We ran LDA on the (10-10) surface of Rb2LiCrBr6 (P-3m1) (6.3 Å film) and found that its total magnetic moment per atom is 0.30 μB/atom. When a neutral Ta-on-Mo antisite (site 3 of 5) in TaMo10 (C2/m) (33-atom cell, Ta-rich) is calculated with PBEsol, the E_form is -0.56 eV. We ran AM05 on a Se dopant on an O site (next to 2 Ru and 1 W) in RuWO5 (Amm2) (1 in 20) (remark: doubtful: the cells may differ in a second way, such as a distortion that only some of them made, so their differences needn't come from the stated change) and found that its density of states within about 0.4 eV of the Fermi energy is 0.244 states/eV per atom. When a Sc dopant on a Hf site in Hf3Si (Pm-3n) (1 in 24) is calculated with BEEF-vdW (remark: doubtful: it includes the strain energy of another functional's geometry), the ΔE_sub is -0.07 eV. We ran r2SCAN on Sc6Ga2O (Fm-3m) and found that its VRH Poisson's ratio is 0.279, its v_L (polycrystal) is 5.860 km s⁻¹, its isotropic aggregate V_S is 3.242 km s⁻¹ and its θ_D from the mean sound velocity is 406.3 K. When a Sb dopant on a Cd site (site 1 of 2) in ordered Mg0.5Cd0.5Te (Cm) (1 in 12) is calculated with HSE06, the lattice parameter a is 15.34 Å, the unit-cell parameter b is 4.627 Å, the unit-cell parameter c is 7.975 Å, the mean distance between the dopant and its 4 nearest neighbours is 3.099 Å and the relative change in volume per atom is 0.893 %. We ran HSE12s on the (001) surface of Na2Cu2ZrS4 (C2/m) (19.5 Å film) (remark: doubtful: the run may have ended in a false, metastable or unconverged electronic or spin state) and found that its calculated minimum direct band gap is 0.909 eV. When the (001) surface of AgAs2 (P21/c) (7.7 Å film) is calculated with HSE06, the calculated band-gap energy is 0.00 eV. We ran MS0 on Mg3RhPd2Ga3 (P-62m) and found that its density of states within about 0.4 eV of the Fermi energy is 0.378 states/eV per atom. We ran optB88-vdW on the (010) surface plane of Sc6Au5Ga (Cmmm) (14.3 Å film) (remark: doubtful) and found that its density of states within about 0.2 eV of the Fermi energy is 0.707 states/eV per atom. We ran HSE03 on the (100) surface plane of CrGeO4 (I41md) (9.3 Å film) and found that its total magnetic moment per atom is 0.33 μB/atom. When the (11-20) surface plane of CaPtGa (P-6m2) (6.4 Å film) is calculated with HISS, the density of states within about 0.2 eV of the Fermi energy is 0.446 states/eV per atom. We ran HSE06 on the (11-20) surface plane of AgCuF6 (R-3) (7.9 Å film) (remark: doubtful: it includes the strain energy of another functional's geometry) and found that its specific surface energy is 0.56 J/m^2. We ran r2SCAN on a neutral N monovacancy in MgLaNO (Pmc21) (32-atom cell, from the pure elements) and found that its E_form is 2.76 eV. We ran r2SCAN+SOC on a neutral La vacancy (5-fold site) in La3Pt2 (R-3) (30-atom cell, La-rich) (remark: doubtful: it includes the strain energy of another functional's geometry) and found that its E_form is 0.80 eV. When the (11-20) surface plane of YRh2PdGa4 (R-3m) (10.5 Å film) is calculated with HSE06 (remark: doubtful: it includes the strain energy of another functional's geometry), the specific surface energy is 1.37 J/m^2. We ran HSE06 on the (010) surface of LiCdInSe3 (Cm) (8.4 Å film) and found that its specific surface energy is 0.34 J/m^2. We ran r2SCAN+rVV10 on an Au dopant on a Se site (4-fold site) in Bi2Se3O10 (C2/c) (1 in 6) and found that its net spin magnetisation per cell is 3 μ_B and its largest atomic spin magnetic moment is 0.447 μ_B. When CaMg2ZnN (P4/mmm) is calculated with r2SCAN, the volume per atom is 17.9 Å3/atom. When a Bi dopant on a W site (site 1 of 3) in Ta3W3Mo (Cm) (1 in 12) is calculated with SG4, the density of states within about 0.4 eV of the Fermi energy is 0.681 states/eV per atom. We ran r2SCAN on a Co dopant on a Rh site in YRuRh2C (Cmmm) (1 in 12) and found that its density of states within about 0.4 eV of the Fermi energy is 0.453 states/eV per atom, its spin polarisation in the vicinity of the Fermi level is -11.60 %, its net spin magnetisation per cell is 3.781 μ_B and its largest atomic spin magnetic moment is 1.618 μ_B. We ran HSE06 on the (100) surface plane of Ga3AlBAs5 (Imm2) (5.8 Å film) (remark: doubtful: the k-mesh, or the interpolation on it, may be too coarse) and found that its calculated band-gap energy is 0.00 eV. We ran SevenNet-0 (machine-learned potential) on Hf3Ru2Ni (P4/mmm) (remark: without LO-TO splitting) and found that its highest Γ-point phonon frequency is 126 cm⁻¹. When CaNb2Ru3 (P4/mmm) is calculated with mBEEF, the volume per atom is 17.2 Å3/atom. When a W dopant on a Ti site in CrTi2Ge2 (P4/mbm) (1 in 12) is calculated with PET-OMAD-S (machine-learned potential), the ΔE_sub is 1.86 eV. We ran vdW-DF2 on the (010) surface plane of CuVO3 (Cm) (9.4 Å film) and found that its VBM depth below vacuum is 5.43 eV. We ran PBEsol on a neutral Al monovacancy (site 2 of 4) in Ga2Al2N3As (P1) (32-atom cell, from the pure elements) and found that its E_form is 4.65 eV. When Rb2PdF3Cl (Amm2) is calculated with r2SCAN (remark: doubtful), the CBM effective mass is 2.11 m0. We ran HSE06 on the (100) surface of CaPt3P (I4mm) (8.0 Å film) (remark: doubtful: it includes the strain energy of another functional's geometry) and found that its specific surface energy is 1.15 J/m^2. We ran GAM on a neutral Mg-on-Al antisite in MgAg6Al (P4/mmm) (32-atom cell, from the pure elements) (remark: doubtful: it includes the strain energy of another functional's geometry) and found that its E_form is -0.23 eV. When Sc3Ru2Co (Cmmm) is calculated with r2SCAN, the formation energy is -0.48 eV/atom. We ran r2SCAN+D3(BJ) on Br substituting for S (site 1 of 4) in HfZrNb2S8 (C2/m) (1 in 16) and found that its ΔE_sub is -0.65 eV.